First-principles data

r2SCAN run on ordered TiFeNiGa0.5Al0.5 [P-4m2, #115] finished: states at the Fermi level per eV per atom of its element (Ti 3d) = 0.46, states at the Fermi level per eV per atom of its element (Fe 3d) = 0.45, states at the Fermi level per eV per atom of its element (Ni 3d) = 0.42, states at the Fermi level per eV per atom of its element (Ga 4s) = 0.019, states at the Fermi level per eV per atom of its element (Ga 4p) = 0.18, states at the Fermi level per eV per atom of its element (Al 3p) = 0.19
r2SCAN run on YCuZn11 [C2/m, #12] finished: states at the Fermi level per eV per atom of its element (Y 4d) = 0.76, states at the Fermi level per eV per atom of its element (Cu 3d) = 0.069, states at the Fermi level per eV per atom of its element (Zn 3d) = 0.007